Computed values

With r2SCAN, we obtain for SrGa3Sn [I4mm] a highest vibration at Γ, without the longitudinal shift of 195 cm⁻¹, a lowest optical vibration of 50 cm⁻¹ and a frequency of Sr in step with its own copies of 75 cm⁻¹.
With PBEsol, we obtain for sodium hexafluorophosphate [P6322, no. 182] a formation energy of -2.78 eV per atom.
With r²SCAN+rVV10, we obtain for Ge3Te2Br2 [R-3m, no. 166] a density of 5.44 g/cm³, an energy above competing phases of 60 meV/atom and a cohesive energy of 3.10 eV/atom.
Calculations on MgAs2O6 [P-31m, no. 162] (temperature: 300) with Boltzmann equation in r²SCAN yield a mean lattice thermal conductivity in r2SCAN at 300 K of 19.5 W/(m K), a lattice thermal conductivity in its worst direction at 300 K by the Boltzmann equation in r2SCAN of 9.31 W/(m K), a ratio of the best direction's lattice thermal conductivity to the worst's at 300 K by the Boltzmann equation in r2SCAN of 2.65, a mean width of the phonons, as a share of their frequency, at 300 K by the Boltzmann equation in r2SCAN of 0.9 % and a share of the lattice thermal conductivity that is tunnelling between modes at 300 K by the Boltzmann equation in r2SCAN of 1 %.
With r2SCAN, we obtain for BiTh2N2 [I4/mmm, no. 139] a density of 9.94 g/cm³, an energy above competing phases of -171 meV/atom, a cohesive energy of 6.47 eV/atom and a states at Fermi level of 0.16 per eV per atom. As measured, it has a density of 10.3 g/cm³ (U2N2Sb type, body-centered tetragonal, X-ray density).
Calculations on ThPb3 [Pm-3m, no. 221] with linear response in PBEsol, with spin-orbit coupling yield an electron-phonon coupling λ, with spin-orbit coupling of 0.80.
With PBEsol, we obtain for ScZnGa2 [P4/mmm, no. 123] a phonon-limited resistivity at 300 K of 9.4 μΩ cm.
Calculations on LiAlGeO4 [R3] with r²SCAN+rVV10 yield a static dielectric constant of 5.6.
With r2SCAN, we obtain for Lu7Pd3 [P63mc, no. 186] (spin-restricted) a volume of 24.7 Å³ per atom.
With r²SCAN, from the Fermi surface, we obtain for rock-salt silver(I,III) oxide a mean plasma frequency of 6.81 eV.
With r2SCAN, we obtain for PbZnTi2O6 [R3] a calculated least direct gap of 2.76 eV.
Calculations on Hg2B5O9Cl·H2O [P1, no. 1] (gap: HSE06, wavelength: 532, thickness: 500) with PBEsol with independent particles and HSE06's gap yield an electronic permittivity by independent particles of 3.44.
With r2SCAN, we obtain for Nb2Se3 [P21/m, no. 11] a magnetic moment of 0.00 μB per atom.
Calculations on Nb12Ge3Sb [Fm-3] with phonons alone in r²SCAN, at 300 K yield a mean free path of electrons at 300 K in r2SCAN of 0.8 nm.
With r²SCAN+rVV10, we obtain for K2Cu7Te6 [R32, no. 155] a calculated band gap of 0.00 eV.
With rev-vdW-DF2, we obtain for Ba2SbTe2F3 [Aem2, no. 39] a magnetic moment of 0.00 μB per atom.